DFT results

Cs$_{2}$MnAl(CN)$_{6}$ [Fm$\bar{3}$m] was studied in r2SCAN+rVV10, where its bulk modulus equals 87 GPa. hR24-WB3 [R-3m] was studied in r²SCAN, where its bulk modulus equals 300 GPa. BaHfTe$_{3}$ [Pnma] was studied in r2SCAN+rVV10, where its bulk modulus equals 39 GPa. Within r2SCAN+rVV10, ordered Cd$_{0.5}$Zn$_{0.5}$Se [P$\bar{4}$m2] is found to have a bulk modulus of 60 GPa. Within LDA, NaPt$_{2}$Si$_{2}$ [I4/mmm] is found to have a bulk modulus of 112 GPa. Ti7Si4N13 [R-3m] was studied in PBEsol, where its bulk modulus equals 111 GPa. Within r²SCAN, Nb$_{2}$MoGe$_{2}$ [P4/mbm] is found to have a bulk modulus of 198 GPa. Lu3Cu3Sb4 [I-43d] was studied in r2SCAN+rVV10, where its bulk modulus equals 90 GPa. Within r2SCAN+rVV10, Ag$_{2}$HgSnSe$_{2}$S$_{2}$ [C2] is found to have a bulk modulus of 42 GPa. Within r²SCAN, Sc$_{2}$MgTiB$_{4}$N$_{2}$ [R3m] is found to have a bulk modulus of 194 GPa. FeGaF5 [#12] was studied in r2SCAN+U, where its bulk modulus equals 52 GPa. elpasolite K$_{2}$LiAlH$_{6}$ was studied in r2SCAN+rVV10, where its bulk modulus equals 34 GPa. CoNiBe$_{6}$ [Fm$\bar{3}$m] was studied in r²SCAN, where its bulk modulus equals 156 GPa. ScWO4 [C2/m] was studied in r²SCAN, where its bulk modulus equals 217 GPa. Lu2CrTaO7 [Imma] was studied in r2SCAN+U, where its bulk modulus equals 201 GPa. Bi$_{2}$MoO$_{6}$ [Pca2$_{1}$] was studied in r2SCAN+U, where its bulk modulus equals 46 GPa. BeSc$_{2}$Se$_{4}$ [Pnma] was studied in r²SCAN, where its bulk modulus equals 67 GPa. cubic HfV$_{2}$O$_{7}$ [Pa$\bar{3}$] was studied in r2SCAN+U, where its bulk modulus equals 78 GPa. Within r²SCAN, WO$_{3}$ [R3m] is found to have a bulk modulus of 165 GPa. In experiments on WO3 (P21/c), the bulk modulus is 27 GPa. Within r²SCAN, Ru$_{3}$AlB$_{2}$ [Pmm2] is found to have a bulk modulus of 278 GPa. Within r2SCAN+rVV10, Sc$_{13}$Os$_{3}$Te$_{8}$ [P$\bar{4}$n2] is found to have a bulk modulus of 68 GPa. Within r2SCAN+rVV10, DyHS [P63/mmc] is found to have a bulk modulus of 104 GPa. Within r2SCAN+U, TlBiNiMnO6 [Pc] is found to have a bulk modulus of 177 GPa. Tl2GeTe4 [Pnma] was studied in r2SCAN+rVV10, where its bulk modulus equals 25 GPa. Within r²SCAN, YZr$_{3}$Ni$_{5}$Sb$_{5}$ [P1] is found to have a bulk modulus of 110 GPa. Within r2SCAN+U+rVV10, VF$_{4}$ [Pmna] is found to have a bulk modulus of 30 GPa. LiInSi [F-43m] was studied in r2SCAN+rVV10, where its bulk modulus equals 55 GPa. Within r2SCAN+rVV10, MoOS [R3m] is found to have a bulk modulus of 83 GPa. Within r2SCAN+rVV10, Ba$_{2}$Nb$_{5}$O$_{9}$ [P4/mmm] is found to have a bulk modulus of 200 GPa. Within r²SCAN, Mg$_{8}$TiSn$_{7}$N$_{16}$ [R$\bar{3}$m] is found to have a bulk modulus of 181 GPa. BiAl2Se4 [#126] was studied in r2SCAN+rVV10, where its bulk modulus equals 26 GPa. Within r2SCAN+rVV10, Hf$_{3}$ZrBe$_{2}$Ge$_{2}$Te$_{2}$ [P$\bar{6}$m2] is found to have a bulk modulus of 126 GPa.